1. InAuSb2 (Pmm2): DFT-PBEsol lowest ω_opt(Γ) (< 0 if imaginary) -62.23 cm-1
2. WCa2O5 (C2): HISS calculated lowest direct bandgap 5.985 eV
3. Ge3Si6C (Cm): DFT-HSE06 ΔEf 0.21 eV per atom
4. Cd3Mg2S5 (Imm2), +1% biaxial strain in the (100) plane: DFT-PBEsol static k value 8.4
5. Bi2Ba2O2Te3 (C2/m): MACE-MPA-0 (machine-learned potential) ΔEf -1.46 eV per atom
6. ZnRh3Ag2 (P4/mmm): DFT-PBEsol net spin moment 0.12 Bohr magnetons per atom
7. In4ZnN4S (R3m): DFT-PBEsol (remark: without LO-TO splitting) highest-frequency Γ mode without LO–TO splitting 587 cm-1
8. AuNbTi (P4/nmm): MS1 volume per atom 17.0 Å³/atom
9. Ga2CuAgTe3S (Cm), +3% biaxial strain in the (001) plane: DFT-PBEsol strain energy 8.212 meV per atom, mean in-plane stress σ∥ (positive = tensile) 1.645 GPa
10. AgBa2 (Amm2): PET-OMat-S (machine-learned potential) lowest ω_opt(Γ) (< 0 if imaginary) 43.97 cm-1
11. Pd3Co (I4/mmm): DFT-PBEsol volume per atom 13.7 Å³/atom
12. AlCuNi2 (P4/mmm): DFT-PBEsol (remark: without LO-TO splitting) highest-frequency Γ mode without LO–TO splitting 331 cm-1
13. Tl3SbSe3 (R3m): DFT-PBEsol density 7.943 g/cc, mean NN distance 2.815 Å, a 9.652 Å, lattice parameter c 7.554 Å, average distance from the Sb site to its 3 nearest neighbors 2.597 Å
14. In2ScYN4 (P4mm): DFT-PBEsol elastic modulus C33 297.5 GPa, elastic modulus C44 119.4 GPa, Poisson's ratio (Voigt–Reuss–Hill average) 0.247, polycrystalline P-wave velocity 6.868 km s⁻¹, polycrystalline shear wave velocity 3.981 km s⁻¹, θD^el 563.8 K
15. CuV3 (Pm-3n): DFT (LDA) (remark: doubtful: the smearing may have much effect on the result) net spin moment 0.00 Bohr magnetons per atom
16. SnAuLa (P63/mmc): DFT-r2SCAN density 9.346 g/cc, mean NN distance 2.961 Å, a 4.716 Å, lattice parameter c 8.385 Å, average distance from the La site to its 12 nearest neighbors 3.436 Å